Computed values

compound & symmetry & theory & result \\
\hline
ScV2Ni9 & P4/mmm & r2SCAN & plasma frequency 1.84 eV; v$_F$,rms 1.30 ×10⁵ m/s; λ × ρ$_0$ 21.6 ×10⁻¹⁶ Ω m²; ħω_p,min 1.17 eV; maximum Drude plasma frequency 2.09 eV; best-axis ρλ 16.9 ×10⁻¹⁶ Ω m² \\
U$_3$PaRb$_2$O$_{12}$ & R$\bar{3}$m, No. 166 & r2SCAN & Fermi-level density of states 0.59 per eV per atom \\
Ca$_2$SrBa$_3$S$_6$ & C2/m, No. 12 & r2SCAN+rVV10 & volume per atom 28 Å³ per atom \\
Fr2CrCl5·4H2O & C2/c & r2SCAN+U & average Fr Bader charge 0.89 e; average Cr Bader charge 1.87 e; average O Bader charge -1.23 e; average H Bader charge 0.63 e; average Cl Bader charge -0.75 e \\